{"formula": "gaseous TiCp(NH2)", "case": "name: amido(cyclopentadienyl)titanium", "xc": "binary-encounter-Bethe (BEB) theory on G0W0 levels//ωB97X-D3(BJ)", "remark": "not checked against measurements", "total electron-impact ionization cross section at 8 eV [Å²]": 0.309, "total electron-impact ionization cross section at 10 eV [Å²]": 1.17, "total electron-impact ionization cross section at 12 eV [Å²]": 2.47, "total electron-impact ionization cross section at 15 eV [Å²]": 4.78, "total electron-impact ionization cross section at 20 eV [Å²]": 8.87, "total electron-impact ionization cross section at 30 eV [Å²]": 14.5}
{"formula": "gaseous Ir(thd)", "case": "name: (2,2,6,6-tetramethyl-3,5-heptanedionato)iridium", "xc": "binary-encounter-Bethe (BEB) theory on G0W0 levels//ωB97X-D3(BJ)", "remark": "not checked against measurements", "total electron-impact ionization cross section at 8 eV [Å²]": 0.857, "total electron-impact ionization cross section at 10 eV [Å²]": 2.67, "total electron-impact ionization cross section at 12 eV [Å²]": 4.59, "total electron-impact ionization cross section at 15 eV [Å²]": 9.08, "total electron-impact ionization cross section at 20 eV [Å²]": 18.2, "total electron-impact ionization cross section at 30 eV [Å²]": 30.9}
{"formula": "gaseous Fe(CO)4(NMe3)", "case": "name: tetracarbonyl(trimethylamine)iron", "xc": "binary-encounter-Bethe (BEB) theory on Hartree-Fock orbitals with an ωB97M-V threshold", "remark": "not checked against measurements; its ionization threshold is unsure", "total electron-impact ionization cross section at 8 eV [Å²]": 0.194, "total electron-impact ionization cross section at 10 eV [Å²]": 0.682, "total electron-impact ionization cross section at 12 eV [Å²]": 1.12, "total electron-impact ionization cross section at 15 eV [Å²]": 2.00, "total electron-impact ionization cross section at 20 eV [Å²]": 5.41, "total electron-impact ionization cross section at 30 eV [Å²]": 12.8}
{"formula": "gaseous Rh(PMe3)", "case": "name: (trimethylphosphine)rhodium", "xc": "binary-encounter-Bethe (BEB) theory on G0W0 levels//ωB97X-D3(BJ)", "remark": "not checked against measurements", "total electron-impact ionization cross section at 8 eV [Å²]": 0.814, "total electron-impact ionization cross section at 10 eV [Å²]": 2.46, "total electron-impact ionization cross section at 12 eV [Å²]": 4.13, "total electron-impact ionization cross section at 15 eV [Å²]": 6.99, "total electron-impact ionization cross section at 20 eV [Å²]": 12.0, "total electron-impact ionization cross section at 30 eV [Å²]": 18.4}
{"formula": "gaseous ScCl2", "case": "name: scandium dichloride", "xc": "binary-encounter-Bethe (BEB) theory on G0W0 levels//ωB97X-D3(BJ)", "remark": "not checked against measurements", "total electron-impact ionization cross section at 8 eV [Å²]": 0.0387, "total electron-impact ionization cross section at 10 eV [Å²]": 0.180, "total electron-impact ionization cross section at 12 eV [Å²]": 0.565, "total electron-impact ionization cross section at 15 eV [Å²]": 2.61, "total electron-impact ionization cross section at 20 eV [Å²]": 5.43, "total electron-impact ionization cross section at 30 eV [Å²]": 8.74}
{"formula": "gaseous InMe(OSiMe3)", "case": "name: methyl(trimethylsiloxo)indium", "xc": "binary-encounter-Bethe (BEB) theory on G0W0 levels//ωB97X-D3(BJ)", "remark": "not checked against measurements", "total electron-impact ionization cross section at 8 eV [Å²]": 0.0373, "total electron-impact ionization cross section at 10 eV [Å²]": 0.334, "total electron-impact ionization cross section at 12 eV [Å²]": 1.23, "total electron-impact ionization cross section at 15 eV [Å²]": 3.67, "total electron-impact ionization cross section at 20 eV [Å²]": 8.92, "total electron-impact ionization cross section at 30 eV [Å²]": 16.1}